{"compound": "YNiSi3", "space_group": "Cmmm", "method": "r2SCAN", "density [g cm⁻³]": 4.74, "decomposition energy ΔE_d (compound minus competing phases) [meV per atom]": -12, "cohesive energy [eV/atom]": 5.26, "total density of states (TDOS) at E_F [per eV per atom]": 0.25}
{"compound": "tetragonal tungsten bronze Ta5Ba3O15", "method": "r2SCAN", "density [g cm⁻³]": 8.13, "decomposition energy ΔE_d (compound minus competing phases) [meV per atom]": -4, "cohesive energy [eV/atom]": 7.11, "total density of states (TDOS) at E_F [per eV per atom]": 0.10}
{"compound": "tetragonal TiGeO4", "space_group": "P-421m", "method": "r2SCAN", "density [g cm⁻³]": 5.17, "decomposition energy ΔE_d (compound minus competing phases) [meV per atom]": 49, "cohesive energy [eV/atom]": 5.84}
{"compound": "Ti10Si3As3", "space_group": "P-62m", "method": "r2SCAN", "density [g cm⁻³]": 5.26, "decomposition energy ΔE_d (compound minus competing phases) [meV per atom]": 15, "cohesive energy [eV/atom]": 5.23, "total density of states (TDOS) at E_F [per eV per atom]": 0.67}
{"compound": "monoclinic SnPt2Sb3", "space_group": "Pm", "method": "r2SCAN", "density [g cm⁻³]": 10.22, "decomposition energy ΔE_d (compound minus competing phases) [meV per atom]": -3, "cohesive energy [eV/atom]": 4.23, "total density of states (TDOS) at E_F [per eV per atom]": 0.23}
{"compound": "tetragonal Ce3Si2", "space_group": "P4/mbm", "method": "r2SCAN", "density [g cm⁻³]": 6.17, "decomposition energy ΔE_d (compound minus competing phases) [meV per atom]": 19, "cohesive energy [eV/atom]": 4.89, "total density of states (TDOS) at E_F [per eV per atom]": 1.18, "experiment": "density = 5.979 g/cm³ (X-ray)"}
{"compound": "ErPdSn", "space_group": "P-62m", "method": "r2SCAN", "density [g cm⁻³]": 10.23, "decomposition energy ΔE_d (compound minus competing phases) [meV per atom]": -90, "total density of states (TDOS) at E_F [per eV per atom]": 0.33}
{"compound": "orthorhombic Sn3FeMn2", "space_group": "Cmmm", "method": "r2SCAN", "density [g cm⁻³]": 7.47, "decomposition energy ΔE_d (compound minus competing phases) [meV per atom]": 18, "cohesive energy [eV/atom]": 3.50, "total density of states (TDOS) at E_F [per eV per atom]": 0.38}